Calculated properties

cubic Sc3BSn (space group Pm-3m, #221) was studied in PBEsol, where its incompressibility equals 89 GPa.
Within PET-MAD-S 1.6 (machine-learned potential), Cd6S2TeSe3 (space group Cm) is found to have an incompressibility of 49 GPa.
Within SevenNet-l3i5+D3(BJ) (machine-learned potential), orthorhombic La2I5Br (space group Amm2, #38) is found to have an incompressibility of 19 GPa.
Within PET-OMat-S (machine-learned potential), tetragonal NbCoRuSi2 (space group I-4m2, #119) is found to have an incompressibility of 200 GPa.
Within EAM (force field), W4Ni3 (space group P6/mmm) is found to have an incompressibility of 210 GPa.
LaTlO3 (space group P63/mmc) was studied in SevenNet-0 (machine-learned potential), where its incompressibility equals 103 GPa.
Mg2AgGaSe4 (space group I-42m) was studied in SevenNet-0+D3(BJ) (machine-learned potential), where its incompressibility equals 51 GPa.
Within PET-MAD-S 1.6 (machine-learned potential), trigonal NaSrIrH6 (space group P3m1, #156) is found to have an incompressibility of 29 GPa.